Calculations on Al₈Ni₄Li in I4/mmm with r2SCAN+rVV10 yield a particle elongation (Gibbs–Wulff construction) of 1.05, a particle flatness (Wulff model) of 1, a Wulff area fraction of the main facet family of 35 %, a mean surface energy of the equilibrium morphology of 1.70 J m-2, an energy of formation for a particle 5 nanometres in size of -0.280 eV per atom and a Wulff crystal sphericity of 0.94.
With r2SCAN, we obtain for Al₂Ge₂O₇ in P3̄1m a total magnetic moment per atom of 0.00 μ_B/atom.
With r2SCAN, we obtain for the (0 0 1) surface plane of Cd₂IrY in Cmcm an electron work function of 3.75 eV.
Calculations on the (101̄0) surface plane of SnTi₄C₃ in P6₃/mmc with r2SCAN yield a specific surface energy of 1.98 J m-2.
With r2SCAN+U, we obtain for ZnNiGeO4 in Pnma a formation enthalpy of -1.67 eV per atom.
Calculations on BiAgO₂ in P2₁/m with r2SCAN yield a formation enthalpy of -0.85 eV per atom.
Calculations on the (2 0 1̄) surface plane of BeZr₂As in P2₁/m with r2SCAN yield a specific surface energy of 2.00 J m-2.
Calculations on Ag₂Pm₃ in P4/mmm with r2SCAN yield a formation enthalpy of -0.22 eV per atom.
With HSE06, we obtain for Al₆Sr₄O₁₃ in I4̄3m a calculated direct band gap of 4.93 eV and a calculated E_g (with SOC) of 4.89 eV.
With r2SCAN+rVV10, we obtain for beta-bismuth iron oxide in Pnma a rigidity modulus of 74 GPa and a modulus of elasticity in tension of 197 GPa.
With r2SCAN, we obtain for the (101̄0) surface plane of Rh₃BSb in P6₃/m an electron work function of 4.56 eV.
With r2SCAN+rVV10, we obtain for SiTeS in P2₁/c a total magnetic moment per atom of 0.00 μ_B/atom.